Crystal	Symmetry	Case	Functional	Remark	Result	lab value
GeSi₂	Cm, No. 8	uniaxially strained by +0.8% along [010]	GFN1-xTB (tight binding)	doubtful: the gap is so narrow that the bands may be inverted	hole mass (harmonic mean over directions) 0.379 m_e	-
Ru₄GeSi₃	R3, No. 146	-	r²SCAN	-	computed smallest direct gap 0.359 eV	-
Sn₃S₂Te	P3̄m1, No. 164	-	PET-MAD-S 1.6 (machine-learned potential)	-	volume 27.1 Å³/atom	-
Nb₂EuLi₂O₇	Cmcm, No. 63	-	PBE+U	-	lattice constant a 18.31 Å; lattice constant b 5.667 Å; lattice constant c 5.651 Å	-
HfN	P63/mmc	-	GGA-PBEsol	-	lattice constant a 3.131 Å; lattice constant c 5.400 Å; density 13.95 g/cm³; mean distance to the nearest neighbour 2.256 Å; shortest distance from N to its first shell of neighbours 2.256 Å; longest distance from N to its first shell of neighbours 2.256 Å	HfN (Fm-3m): density = 14 g/cm³
GaInS₂	-	ultrathin sheet	GGA-PBE	doubtful	ionization energy 6.47 eV	-
NbCrN₂	P4/mmm, No. 123	FM	LDA	-	energy of formation -1.04 eV/atom	-
ZnMgSSe	P3m1, No. 156	+3% equibiaxial strain in (0001)	PBEsol+U	-	computed band gap 1.58 eV	-
Ni₆FeMn	P4/mmm, No. 123	+1% biaxial strain in (001), no Poisson relaxation	GGA-PBE	-	density of states within about 0.2 eV of the Fermi level 0.714 states/eV per atom; spin polarisation near the Fermi level -37.63 %; largest spin moment on one atom 3.238 μB; energy relative to the unstrained cell 2.883 meV/atom; mean in-plane stress, positive in tension 3.872 GPa	-
ZnCdCs₂O₃	Pc, No. 7	+3% equibiaxial strain in (100)	GGA-PBEsol	-	energy relative to the unstrained cell 9.536 meV/atom; mean in-plane stress, positive in tension 2.843 GPa	-
BaSnS2	P21/c	-	LDA	doubtful: it includes the strain energy of another functional's geometry	energy of formation -1.41 eV/atom	-
B-Nb₂O₅	-	[010] axis strained by +2%, remaining dimensions unchanged	GGA-PBEsol	-	mean electron mass 1.07 m_e	unstrained Nb2O5 (phase not stated): electron mass = 3 m_e (density-of-states)
NbTaAgLiO₆	R3, No. 146	fixed NaLiTaNbO₆ cell	GGA-PBEsol	-	mean distance to the nearest neighbour 1.979 Å; mean distance from the Ag site to its 6 nearest neighbours 2.508 Å	-
BiFe₂Sr₅O₁₀	I4/mmm, No. 139	-	PBE+U	-	net moment 0.50 μB/atom	-
Mg2CdZnO4	P3m1	+3.6% biaxial strain in the (11-20) plane, other dimensions held	GGA-PBE	doubtful	static permittivity 10.0	-
CdZnSSe	R3m	-	Stillinger-Weber (force field)	without LO-TO splitting	top optical phonon 425 cm-1	-
TiO₂	P3₂21, No. 154	+0.8% equibiaxial strain in (0001)	GGA-PBE	-	energy relative to the unstrained cell 0.443 meV/atom; mean in-plane stress, positive in tension 0.543 GPa	-
Ni₂Sr₃O₅	Immm, No. 71	+2.4% equibiaxial strain in (100)	PET-OMat-S (machine-learned potential)	-	volume 14.8 Å³/atom	-
Al₂TlP₃	I4̄m2, No. 119	-	LDA	-	hole mass (harmonic mean over directions) 0.225 m_e; shear modulus (Hill average) 40.36 GPa; Young's modulus (Hill average) 103.4 GPa; elastic constant C11 143.2 GPa; elastic constant C12 35.37 GPa	-
Pb3ZrNb2O9	P4/mmm	+1% biaxial strain in the (001) plane	LAK	-	density of states within about 0.4 eV of the Fermi level 0.300 states/eV per atom	-
NiCoO₄	-	ultrathin sheet, uniaxially strained by +2% along a shortest lattice vector	GGA-PBEsol	-	transverse strain in the plane -0.540 %	-
PtSSe	-	ultrathin sheet	GGA-PBEsol	-	computed band gap 1.49 eV	-
GeZr₂TiO₈	P4̄m2, No. 115	-	MACE-MPA-0 (machine-learned potential)	-	energy of formation -2.82 eV/atom	-
MoSeTe	P-6m2	+1% biaxial strain in the (0001) plane	LDA	-	energy relative to the unstrained cell 2.342 meV/atom; mean in-plane stress, positive in tension 1.940 GPa	-
MoRu3	P63/mmc	+1.5% biaxial strain in the (0001) plane	r²SCAN	-	density of states within about 0.2 eV of the Fermi level 0.934 states/eV per atom; mean in-plane stress, positive in tension 8.579 GPa	-
Ta₄ZrC₅	R3̄m, No. 166	P = 15 GPa	MACE-MPA-0 (machine-learned potential)	-	volume 11.1 Å³/atom	-
Ti₂PbBaO₆	P4/mmm, No. 123	-0.75% equibiaxial strain in (001)	GGA-PBEsol	-	strain normal to the (001) plane 0.581 %	-
Tl₂Te₅	I4/m, No. 87	-	GGA-PBE	without LO-TO splitting	top optical phonon 145 cm-1	-
Zn₃S₂Se	I4̄m2, No. 119	-1% equibiaxial strain in (001)	GLLB-SC	-	mean electron mass 0.17 m_e	-
Ga₅NP₃As	Cm, No. 8	-	GFN1-xTB (tight binding)	-	volume 20.7 Å³/atom	-
α-quartz GeO₂	P3₂21, No. 154	-	GGA-PBEsol	-	computed band gap 3.18 eV	band gap = 6.6 eV (hexagonal, quartz type)
Mo₂S₃Te	P3m1, No. 156	-	HSE06@PBE	-	computed band gap 0.84 eV	-